RhCdSn(011) surface (Fddd) | DFT (r2SCAN) (remark: on (011), next to Rh) | barrier to splitting adsorbed H2 in r2SCAN 0.01 eV | transition-state energy for splitting H2 in r2SCAN -0.39 eV | energy of H2's fragments side by side in r2SCAN -0.56 eV
LaMg2Ru3Si3 (P4/nmm) | DFT (r2SCAN) | density 5.73 g/cm³ | energy above competing phases 77 meV/atom | cohesive energy 5.09 eV/atom | states at Fermi level 0.39 per eV per atom
LaW4Mo2N9 (Amm2) | DFT (r2SCAN) | density 10.21 g/cm³ | energy above competing phases -39 meV/atom | cohesive energy 6.43 eV/atom | states at Fermi level 0.10 per eV per atom
MgZnO2 (Pna2_1) | r2SCAN+rVV10 | volume 11.7 Å³ per atom
TaTc24Ge4(110) surface (I-43m) | DFT (r2SCAN) | work function 4.65 eV
Pr2NiO4 (Cmce) | r2SCAN+U | density 7.19 g/cm³ | energy above competing phases 11 meV/atom
NbMoN3 (Cmcm) | DFT (r2SCAN) | formation energy -0.68 eV per atom
Na2HgSn2F12 (R-3), (01-12) surface | r2SCAN+rVV10 | ionization potential 8.93 eV
CuMg20MnO24 (P2/m) | r2SCAN+U | net magnetic moment 0.00 μB per atom
ZrNbGa4 (Pmc2_1) | DFT (r2SCAN) | density 7.58 g/cm³ | energy above competing phases 22 meV/atom | cohesive energy 4.40 eV/atom | states at Fermi level 0.29 per eV per atom
LaAlGe3O9 (R-3) | DFT (r2SCAN) | formation energy -2.41 eV per atom
LiRh2O4 (Fd-3m) | DFT (r2SCAN) | net magnetic moment 0.14 μB per atom
In22TcSiAs8Te24 (Cm) | r2SCAN+rVV10 | formation energy -0.33 eV per atom
Pt2Au3 (R-3m) | DFT (r2SCAN) | density 19.69 g/cm³ | energy above competing phases 25 meV/atom | states at Fermi level 0.66 per eV per atom
Cu(NO3)2 (Pbca) | r2SCAN+U | density 2.98 g/cm³ | energy above competing phases 13 meV/atom
K3Hf4Ti8N16 (R3m) | DFT (r2SCAN) | density 6.24 g/cm³ | energy above competing phases 85 meV/atom | cohesive energy 6.17 eV/atom | states at Fermi level 0.30 per eV per atom